Simulation summary

r2SCAN+rVV10 predicts that C2H6Hg (P2_1/c, no. 14) (under an applied pressure of 2 GPa) has a harmonic mean of the directional hole effective masses of 1.526 mₑ.

r²SCAN predicts that Mg2ZnS2Se (Cmc2_1, no. 36) has a ρ of 3.139 g/cm3, an avg. NN distance rNN of 2.398 Å, a lattice parameter a of 11.98 Å, a unit-cell edge length b of 6.961 Å, a lattice parameter c of 6.526 Å and an average distance from the Mg site to its 4 nearest neighbors of 2.477 Å.

GGA-PBEsol predicts that BAl3P4 (Amm2) has a volume per atom of 18.1 Å³ per atom.

PBEsol+DMFT gives Zr4MoN5 (R-3m, no. 166) a max. long-lived d moment (PM state) of 0.361 μB, a highest instantaneous on-site magnetic moment of the d electrons of 1.715 μB and a quasiparticle mass enhancement of 1.144.